Calculated properties

DFT-r2SCAN predicts that a vacant Si site near the interface of SiO2 on 4H-SiC(11-20) (0.7 Å from interface 2 inside the 4H-SiC, coordinated by 3 C and 1 O) (remark: one site in one model; the defect moves or rebonds away from this site; includes a wider rearrangement of the stack; its rebonding leaves an atom further out short of a bond; the same calculation in HSE06 missed its lab check) has an effective correlation energy U_eff at charge state -2 of 2.42 eV.